Task: estimate the hybrid DFT (HSE06) result for Sr2ZrGeO6 in Ima2.
Answer: calculated band gap 4.54 eV

Q: What does hybrid DFT (HSE06) give for Sr10Sb2Te7 in I-4m2?
A: The calculated band gap is 1.01 eV.